We ran DFT (r2SCAN) on the cesium germanide CsGe (space group P-43n, No. 218) and found that its incompressibility is 13 GPa.

When Lu2HfO4Se (space group R-3m, No. 166) is calculated with DFT (r2SCAN), the incompressibility is 160 GPa.

When LiNbN2 (space group Pnma) is calculated with hybrid DFT (HSE06), the calculated direct band gap is 2.10 eV.

When the (100) surface of FePd3 (space group P4/mmm) is calculated with DFT (r2SCAN), the surface energy is 1.85 J m-2.

When Ge2NbOF7 (space group Pc) is calculated with derived from HSE06, and from the study of self-trapping (r²SCAN+rVV10, with the carrier's self-interaction removed), with any spin-orbit correction, the calculated band gap (including any spin-orbit correction) minus the self-trapped hole level depth is 1.59 eV.

We ran DFT (r2SCAN) on the (2 1 1) facet of calcium scandium oxide Ca3Sc4O9 (space group Amm2, No. 38) and found that its surface energy is 1.52 J m-2.

We ran r²SCAN+rVV10 on the (0 1 2) facet of MoS3 (molybdenum trisulfide) (space group P21/m, No. 11) and found that its work function is 5.25 eV.

We ran DFT (r2SCAN) on ordered In1.5Al0.5O3 (space group Pna21, No. 33) and found that its incompressibility is 149 GPa.